According to HSE06, a (101)-oriented surface of scheelite-type LiBiF4 (thickness t = 14.3 Å) has a calculated band gap of 6.34 eV.